DFT results

Q: What does r2SCAN+rVV10 give for monoclinic Rb2Ag2SnCl6 [No. 12]?
A: The formation energy is -1.36 eV per atom.

Q: What does r2SCAN give for tetragonal VCuZn6 [No. 123]?
A: The formation energy is -0.04 eV per atom.

Task: estimate the r2SCAN+rVV10 result for monoclinic AgBrCl [No. 8].
Answer: formation energy -0.43 eV per atom

Task: estimate the r2SCAN result for orthorhombic NbMo [No. 65].
Answer: formation energy -0.08 eV per atom

Task: estimate the r2SCAN+U result for trigonal Rb3MgNi2F9 [No. 164].
Answer: formation energy -2.95 eV per atom

Task: estimate the r2SCAN result for Na2PbZnF8 [Cmmm].
Answer: formation energy -2.53 eV per atom

Q: What does r2SCAN+rVV10 give for orthorhombic In3Sn2Bi2 [No. 71]?
A: The formation energy is 0.09 eV per atom.

Task: estimate the r2SCAN result for hexagonal ScHfSnC [No. 186].
Answer: formation energy -0.84 eV per atom

Task: estimate the r2SCAN result for Ni2Rh2Ir5 [C2/m].
Answer: formation energy 0.03 eV per atom

Q: What does r2SCAN give for cubic Ba2GaRuO6 [No. 225]?
A: The formation energy is -2.25 eV per atom.

Task: estimate the r2SCAN result for trigonal Rb2PdC2 [No. 164].
Answer: formation energy -0.04 eV per atom

Q: What does r2SCAN give for Ag10Si3S11 [P-1]?
A: The formation energy is -0.40 eV per atom.

Q: What does r2SCAN+U+rVV10 give for trigonal CsMnAcBr6 [No. 163]?
A: The formation energy is -1.86 eV per atom.

Q: What does r2SCAN+rVV10 give for Y2TeSe [P63/mmc]?
A: The formation energy is -1.85 eV per atom.

Task: estimate the r2SCAN result for monoclinic CaPt2Ge3 [No. 12].
Answer: formation energy -0.59 eV per atom

Q: What does r2SCAN give for rhombohedral Ru2Pt3 [No. 166]?
A: The formation energy is -0.01 eV per atom.

Task: estimate the r2SCAN result for orthorhombic TaNbAu2 [No. 51].
Answer: formation energy -0.12 eV per atom

Task: estimate the r2SCAN result for orthorhombic NiSi [No. 59].
Answer: formation energy -0.41 eV per atom
As measured, NiSi (Pnma) has a formation enthalpy of -20.5 kcal/mol (298 K).

Task: estimate the r2SCAN result for Sr3Ca3Ru4O14 [P1].
Answer: formation energy -2.24 eV per atom

Q: What does r2SCAN give for Y4Au3Ga [Pmm2]?
A: The formation energy is -0.88 eV per atom.

Task: estimate the r2SCAN+U result for triclinic MgMn5Ti(PO4)6 [No. 1].
Answer: formation energy -2.48 eV per atom

Task: estimate the r2SCAN result for orthorhombic Ti6C4Sb [No. 63].
Answer: formation energy -0.88 eV per atom

Task: estimate the r2SCAN result for Sc8Ge3PTe4 [R-3m].
Answer: formation energy -1.29 eV per atom

Q: What does r2SCAN give for tetragonal Ce2Fe2O3S2 [No. 139]?
A: The formation energy is -2.30 eV per atom.

Q: What does r2SCAN+rVV10 give for tetragonal Ra(OH)Br·2H2O [No. 129]?
A: The formation energy is -1.54 eV per atom.

Q: What does r2SCAN+rVV10 give for monoclinic Rb4PdPtAs2 [No. 12]?
A: The formation energy is -0.49 eV per atom.

Task: estimate the r2SCAN+rVV10 result for Cs2Ac2HfS6 [C2/m].
Answer: formation energy -2.06 eV per atom

Q: What does r2SCAN give for orthorhombic CoPdPt [No. 63]?
A: The formation energy is -0.11 eV per atom.

Task: estimate the r2SCAN result for AlB [R3m].
Answer: formation energy 0.05 eV per atom

Task: estimate the r2SCAN result for monoclinic Cu8GaAl2 [No. 12].
Answer: formation energy -0.15 eV per atom

Task: estimate the r2SCAN+rVV10 result for rhombohedral Ca12P6N [No. 148].
Answer: formation energy -1.15 eV per atom

Q: What does r2SCAN give for hexagonal Y3AgGa3Ge2 [No. 189]?
A: The formation energy is -0.67 eV per atom.